First-principles data

DFT-PBEsol run on Al1 Ru1 in Pm-3m, surface step with line direction [1-11] on the (110) plane, unreconstructed monatomic step, vicinal (4 3 -1) surface, terrace width 8.5 Å, Al atom with coordination number 8 (cutoff 3.09 Å) finished: atomic shift from the bulk-truncated position perpendicular to the vicinal plane (positive toward the vacuum) = -0.08 Å, average bond length change relative to bulk = -1.3 %
DFT-PBEsol run on Co1 Si2, close-packed B-type step (triangular microfacet) on the (111) surface, Co atom with 6 neighbours inside a radius of 2.76 Å, unreconstructed fluorite lattice, single-height step modelled by a stepped (221) surface, terraces 10.8 Å across capped by a whole Si-Co-Si triple layer, third most favourable edge in PBEsol with chemical potentials halfway between their limits, 4-coordinate Co as its most undercoordinated atom, 1 Si atom missing per repeat compared with the bulk and terraces finished: atomic shift from the bulk-truncated position perpendicular to the vicinal plane (positive toward the vacuum) = 0.04 Å, average bond length change relative to bulk = 0.4 %, centre of the occupied d band (εd − EF) = -1.95 eV
DFT-PBEsol run on Al1 Ni1 in Pm-3m, step running parallel to [010] on Al-terminated (100) terraces, unreconstructed single-layer step, vicinal (201) surface, terrace width 5.7 Å, second most stable edge termination in PBEsol at mid-range chemical potentials, lowest-coordinated atom Al (CN 6), 0.5 excess Al atoms per period relative to bulk and terraces, for the Al atom with CN 9 (cutoff 2.98 Å) finished: atomic shift from the bulk-truncated position perpendicular to the vicinal plane (positive toward the vacuum) = 0.00 Å, average bond length change relative to bulk = 0.9 %
DFT-PBEsol run on Cu in Fm-3m, surface step with line direction [010] on the (100) plane, unreconstructed monatomic step, vicinal (401) surface, terrace width 7.1 Å, Cu atom with coordination number 6 (cutoff 3.03 Å) finished: atomic shift from the bulk-truncated position perpendicular to the vicinal plane (positive toward the vacuum) = -0.13 Å, average bond length change relative to bulk = -2.6 %, centre of the occupied d band (εd − EF) = -2.30 eV